* bare Cu(111) slab, surface Cu atom (bonded to 9 Cu, and to O of the adsorbate; 0.1 Å above the adsorbate-free surface's top heavy atom) beside intact adsorbed tBuOH, adsorbate coverage of 1.14 per nm²: r2SCAN ΔSCF on r2SCAN+rVV10 geometries (remark: its lab check passed, but had no case like this) binding energy of the Cu 2p3/2 photoemission line (zero at the Fermi level, calibrated using one measured line) 932.43 eV, ΔBE(Cu 2p3/2) vs. the substrate peak -0.37 eV, initial-state component of the Cu 2p3/2 binding energy shift with respect to the substrate line -0.39 eV, final-state relaxation term in BE(Cu 2p3/2) − BE(substrate Cu 2p3/2) 0.02 eV